Simulation summary

PbOsF7 in P-1 was studied in r2SCAN+rVV10, where its Vzz at the Pb nucleus equals -26.7 ×10²¹ V/m² and its electric field gradient asymmetry η at the lead nucleus equals 0.90. OsB2 in P63/mmc was studied in r2SCAN meta-GGA, where its Os 5d PDOS per atom integrated over occupied states equals 6.6, its osmium 5d band centre (filled states only, Fermi level at zero) equals -5.18 eV, its B 2p PDOS per atom integrated over occupied states equals 2.5 and its boron 2p band centre (filled states only, Fermi level at zero) equals -6.62 eV. Within r2SCAN+rVV10, C12H10Br2O6 in P21/c is found to have an electron DOS mass mde of 5.8 m0, an effective DOS Nc (T = 300 K) of 3.5e+20 cm⁻³, a CB1–CB2 separation of 0.00 eV, a hole mass of 5.3 m0, a mh* (DOS) of 6.9 m0 and an effective density of states for holes at T = 300 K of 4.5e+20 cm⁻³. Within r2SCAN+rVV10, Cs2Ag2BaCl6 in C2/m is found to have a closest Ag–Cl contact distance of 2.44 Å, a closest Ba–Cl contact distance of 3.01 Å and a closest Cs–Cl contact distance of 3.44 Å. K2ZrV2O8 in P-3 was studied in r2SCAN meta-GGA, where its ⟨q_Bader⟩(K) equals 0.89 e, its ⟨q_Bader⟩(Zr) equals 2.75 e, its ⟨q_Bader⟩(V) equals 2.26 e and its ⟨q_Bader⟩(O) equals -1.13 e. LiSn3Cl7 in C2221 was studied in r2SCAN+rVV10, where its Sn 5s PDOS per atom integrated over occupied states equals 1.9, its band center ε_5s − E_VBM of occupied Sn states equals -4.46 eV, its Sn 5p PDOS per atom integrated over occupied states equals 1.3, its Cl 3p PDOS per atom integrated over occupied states equals 5.5 and its band center ε_3p − E_VBM of occupied Cl states equals -2.49 eV. Within r2SCAN meta-GGA, Ce3Co11B4 in P6/mmm is found to have a ⟨q_Bader⟩(Ce) of 1.33 e, a ⟨q_Bader⟩(Co) of -0.19 e and a ⟨q_Bader⟩(B) of -0.48 e. Within r2SCAN meta-GGA, Ca3NiAl3Si2 in P-62m is found to have an absorption cross section per particle volume (C_abs/V) for a small sphere immersed in water, 400 to 700 nm of 15 μm²/μm³ and an absorption cross section per particle volume (C_abs/V) for a small sphere immersed in water, 700 to 1350 nm of 4.6 μm²/μm³. La6InBi2Te3 in C2/m was studied in r2SCAN+rVV10, where its elastic stiffness C11 equals 123 GPa, its elastic stiffness C12 equals 16.8 GPa, its elastic stiffness C13 equals 18.7 GPa, its elastic stiffness C22 equals 85.7 GPa, its elastic stiffness C23 equals 58.4 GPa and its elastic stiffness C33 equals 86.7 GPa. nisbite (NiSb2) was studied in r2SCAN meta-GGA, where its elastic stiffness C11 equals 132 GPa, its elastic stiffness C12 equals 61.7 GPa, its elastic stiffness C13 equals 88.8 GPa, its elastic stiffness C22 equals 203 GPa, its elastic stiffness C23 equals 41.9 GPa and its elastic stiffness C33 equals 147 GPa. K4PdPu3O12 in Im-3m was studied in r2SCAN+U, where its ⟨q_Bader⟩(K) equals 0.86 e, its ⟨q_Bader⟩(Pd) equals 1.16 e, its ⟨q_Bader⟩(Pu) equals 2.66 e and its ⟨q_Bader⟩(O) equals -1.05 e. Ni6Cu5Al in Immm was studied in r2SCAN meta-GGA, where its ρλ along the worst axis equals 10.9 ×10⁻¹⁶ Ω m².